Calculations on the reaction Rh(EtCp)(CO)2(g) + 0.4565 (CH3)3CNH2(g) → Rh(s) + 1.196 cyclo[C(CHCH3)CHCHCHCH](g) + 2 HCHO(g) + 0.4565 HCN(g) with rev-vdW-DF2 (remark: this method missed its lab check, putting depositions too far uphill) yield an electronic energy change of the reaction, ΔE of 3.61 eV, a Gibbs reaction energy at 200 °C, all gases at 1 bar each of 1.72 eV, a Gibbs reaction energy at 300 °C, all gases at 1 bar each of 1.38 eV and a Gibbs reaction energy at 400 °C, all gases at 1 bar each of 1.05 eV.
Calculations on the reaction 13 Al(CH3CH(CH2)CH3)3(g) + 9 Cu(P(CH3)3)Cp(g) → Cu9Al4(s) + 9 Al(CH3CH(CH2)CH3)2Cp(g) + 21 CH3C(CH2)CH3(g) + 9 P(CH3)3(g) + 21/2 H2(g) with RPBE//rev-vdW-DF2 (remark: this method missed its lab check, putting depositions too far uphill) yield an electronic energy change of the reaction, ΔE of 2.91 eV, a Gibbs reaction energy at 200 °C, all gases at 1 bar each of -19.11 eV, a Gibbs reaction energy at 300 °C, all gases at 1 bar each of -23.01 eV and a Gibbs reaction energy at 400 °C, all gases at 1 bar each of -26.90 eV.
Calculations on the reaction Ru(acac)3(g) + 4 Al(CH3CH(CH2)CH3)3(g) → RuAl(s) + 3 Al(CH3CH(CH2)CH3)2(acac)(g) + 6 CH3C(CH2)CH3(g) + 3 H2(g) (acac: acetylacetonate) with optB88-vdW//rev-vdW-DF2 (remark: this method missed its lab check, putting depositions too far uphill) yield an electronic energy change of the reaction, ΔE of -4.02 eV, a Gibbs reaction energy at 200 °C, all gases at 1 bar each of -9.60 eV, a Gibbs reaction energy at 300 °C, all gases at 1 bar each of -10.59 eV and a Gibbs reaction energy at 400 °C, all gases at 1 bar each of -11.58 eV.
Calculations on the reaction Mo(C6H6)2(g) → Mo(s) + C6H6(g) + 3 C2H2(g) with optB88-vdW//rev-vdW-DF2 (remark: this method missed its lab check, putting depositions too far uphill) yield an electronic energy change of the reaction, ΔE of 5.44 eV, a Gibbs reaction energy at 200 °C, all gases at 1 bar each of 2.65 eV, a Gibbs reaction energy at 300 °C, all gases at 1 bar each of 2.12 eV and a Gibbs reaction energy at 400 °C, all gases at 1 bar each of 1.59 eV.
With RPBE//rev-vdW-DF2, we obtain for the reaction Mo((CH3)3CN)2(N(CH3)2)2(g) + 2 SiH3CH3(g) → MoSi2(s) + 2 (CH3)3CNH2(g) + 2 CH3NCH2(g) + C2H4(g) + 3 H2(g) (remark: this method missed its lab check, putting depositions too far uphill) an electronic energy change of the reaction, ΔE of 0.68 eV, a Gibbs reaction energy at 200 °C, all gases at 1 bar each of -2.60 eV, a Gibbs reaction energy at 300 °C, all gases at 1 bar each of -3.23 eV and a Gibbs reaction energy at 400 °C, all gases at 1 bar each of -3.86 eV.
With rev-vdW-DF2, we obtain for the reaction Ni(iPr-amd)2(g) + 3 AlH3(N(CH3)3)(g) → NiAl3(s) + 2 CH3CH(CH3)NC(CH3)NC(CH3)CH3(g) + 3 N(CH3)3(g) + 11/2 H2(g) (iPr-amd: N,N'-diisopropylacetamidinate) (remark: this method missed its lab check, putting depositions too far uphill) an electronic energy change of the reaction, ΔE of -0.82 eV, a Gibbs reaction energy at 200 °C, all gases at 1 bar each of -5.51 eV, a Gibbs reaction energy at 300 °C, all gases at 1 bar each of -6.38 eV and a Gibbs reaction energy at 400 °C, all gases at 1 bar each of -7.25 eV.
With RPBE//rev-vdW-DF2, we obtain for the reaction Ni(CH2CHCH2)2(g) + 17/2 O2(g) → Ni(s) + 6 CO2(g) + 5 H2O(g) (remark: this method missed its lab check, putting depositions too far uphill) an electronic energy change of the reaction, ΔE of -35.78 eV, a Gibbs reaction energy at 200 °C, all gases at 1 bar each of -36.22 eV, a Gibbs reaction energy at 300 °C, all gases at 1 bar each of -36.37 eV and a Gibbs reaction energy at 400 °C, all gases at 1 bar each of -36.53 eV.
Calculations on the reaction 5 MoO2Cl2(g) + 31/2 SiH3N(CH3)2(g) → Mo5Si3(s) + 5/2 SiCl4(g) + 31/2 CH3NCH2(g) + 10 SiO(g) + 31 H2(g) with RPBE//rev-vdW-DF2 (remark: this method missed its lab check, putting depositions too far uphill) yield an electronic energy change of the reaction, ΔE of 25.74 eV, a Gibbs reaction energy at 200 °C, all gases at 1 bar each of -1.22 eV, a Gibbs reaction energy at 300 °C, all gases at 1 bar each of -6.00 eV and a Gibbs reaction energy at 400 °C, all gases at 1 bar each of -10.83 eV.
Calculations on the reaction 2 Ni(dmap)2(g) + SiH3CH3(g) → Ni2Si(s) + 2 Hdmap(g) + 2 CH3N(CH3)CH2C(CH3)O(g) + 3/2 H2(g) + CH3(g) (Hdmap: 1-dimethylamino-2-propanol, dmap: 1-dimethylamino-2-propoxide) with RPBE//rev-vdW-DF2 (remark: this method missed its lab check, putting depositions too far uphill) yield an electronic energy change of the reaction, ΔE of -0.65 eV, a Gibbs reaction energy at 200 °C, all gases at 1 bar each of -4.19 eV, a Gibbs reaction energy at 300 °C, all gases at 1 bar each of -4.86 eV and a Gibbs reaction energy at 400 °C, all gases at 1 bar each of -5.53 eV.
Calculations on the reaction of 5 Ti(CH₃CH(CH₃)O)4 with 12 SiHCl₃, both gaseous, to give solid Ti₅Si₃ plus 9 SiCl₄, 20 CH₃C(CH₃)O and 16 H₂ in the gas phase with rev-vdW-DF2 (remark: this method missed its lab check, putting depositions too far uphill) yield an electronic energy change of the reaction, ΔE of 29.94 eV, a Gibbs reaction energy at 200 °C, all gases at 1 bar each of 6.81 eV, a Gibbs reaction energy at 300 °C, all gases at 1 bar each of 2.76 eV and a Gibbs reaction energy at 400 °C, all gases at 1 bar each of -1.28 eV.
Calculations on the reaction 1/2 [CoCl2]2(g) + 5 SiH3Cl(g) → CoSi2(s) + 1/2 SiCl4(g) + 5/2 SiCl2(g) + 15/2 H2(g) with RPBE//rev-vdW-DF2 (remark: this method missed its lab check, putting depositions too far uphill) yield an electronic energy change of the reaction, ΔE of 0.17 eV, a Gibbs reaction energy at 200 °C, all gases at 1 bar each of -2.64 eV, a Gibbs reaction energy at 300 °C, all gases at 1 bar each of -3.15 eV and a Gibbs reaction energy at 400 °C, all gases at 1 bar each of -3.67 eV.
With optB88-vdW//rev-vdW-DF2, we obtain for the reaction Co(tmeda)Cl2(g) + HCHO(g) → Co(s) + CH3N(CH3)CHCHN(CH3)CH3(g) + CO(g) + H2(g) + 2 HCl(g) (tmeda: tetramethylethylenediamine) (remark: this method missed its lab check, putting depositions too far uphill) an electronic energy change of the reaction, ΔE of 2.29 eV, a Gibbs reaction energy at 200 °C, all gases at 1 bar each of -0.15 eV, a Gibbs reaction energy at 300 °C, all gases at 1 bar each of -0.56 eV and a Gibbs reaction energy at 400 °C, all gases at 1 bar each of -0.98 eV.
With rev-vdW-DF2, we obtain for the reaction 31 Ni(acac)2(g) + 12 SiHCl3(g) + 43 H2(g) → Ni31Si12(s) + 62 CH2CCHCCH(g) + 36 HCl(g) + 124 H2O(g) (acac: acetylacetonate) (remark: this method missed its lab check, putting depositions too far uphill) an electronic energy change of the reaction, ΔE of 240.82 eV, a Gibbs reaction energy at 200 °C, all gases at 1 bar each of 115.34 eV, a Gibbs reaction energy at 300 °C, all gases at 1 bar each of 90.83 eV and a Gibbs reaction energy at 400 °C, all gases at 1 bar each of 66.55 eV.
With rev-vdW-DF2, we obtain for the reaction Ru(CH2CHCHCH2)(PhEt)(g) + 4 CH3OH(g) → Ru(s) + 6 C2H4(g) + 4 HCHO(g) (PhEt: ethylbenzene) (remark: this method missed its lab check, putting depositions too far uphill) an electronic energy change of the reaction, ΔE of 5.70 eV, a Gibbs reaction energy at 200 °C, all gases at 1 bar each of 1.09 eV, a Gibbs reaction energy at 300 °C, all gases at 1 bar each of 0.28 eV and a Gibbs reaction energy at 400 °C, all gases at 1 bar each of -0.53 eV.
Calculations on the net deposition reaction 10 Ti(CH₃)Cl₃(gas) + 2 SiHCl₃(gas) + 4 H₂(gas) = TiSi₂(solid) + 9 TiCl₄(gas) + 10 CH₄(gas) with RPBE//rev-vdW-DF2 (remark: this method missed its lab check, putting depositions too far uphill) yield an electronic energy change of the reaction, ΔE of -11.07 eV, a Gibbs reaction energy at 200 °C, all gases at 1 bar each of -10.67 eV, a Gibbs reaction energy at 300 °C, all gases at 1 bar each of -10.76 eV and a Gibbs reaction energy at 400 °C, all gases at 1 bar each of -10.83 eV.
With optB88-vdW//rev-vdW-DF2, we obtain for the reaction 1/3 [CuI]3(g) + SiH(CH3)3(g) → Cu(s) + SiI(CH3)3(g) + 1/2 H2(g) (remark: this method missed its lab check, putting depositions too far uphill) an electronic energy change of the reaction, ΔE of -0.74 eV, a Gibbs reaction energy at 200 °C, all gases at 1 bar each of -0.73 eV, a Gibbs reaction energy at 300 °C, all gases at 1 bar each of -0.72 eV and a Gibbs reaction energy at 400 °C, all gases at 1 bar each of -0.72 eV.